* Ba3V2O8 in R-3m, H substituting for O (5-fold site), 1 in 16: HSE06 hybrid DFT energy of substitution 4.33 eV
* tetragonal K2CdCl2Br2 in #139: vdW-DF-cx calculated band gap 2.81 eV
* hexagonal YAgSn in #186, (10-10) slab, 8.1 Å film: SevenNet-0 (machine-learned potential) γ_surf 1.11 J m⁻²
* Sc6Ru5Sn in Immm, (001) surface, 13.5 Å film: DFT (PBEsol) work function φ 3.97 eV
* monoclinic Au3GaAl2 in #11, neutral gold-site vacancy (next to 3 Al, 3 Au and 3 Ga), 24-atom cell: HSEsol electronic density of states near the Fermi level (within about 0.4 eV) 0.246 states/eV per atom
* WMoSeTe3, S substituting for Te (site 1 of 3) in a sheet, 1 in 18: revTPSS (remark: doubtful: it includes the strain energy of another functional's geometry) energy of substitution -1.01 eV
* cubic BaPdSn in #198, (001) slab, 7.1 Å film: HISS work function φ 3.36 eV
* monoclinic V5S8 in #12, gold substituting for sulfur (site 2 of 3), 1 in 16: HSE06 hybrid DFT calculated largest energy gap near the Fermi level 0.692 eV, calculated gap between the highest occupied and lowest unoccupied levels 0.692 eV, total magnetic moment per cell 19 Bohr magnetons, largest on-site spin moment 1.983 Bohr magnetons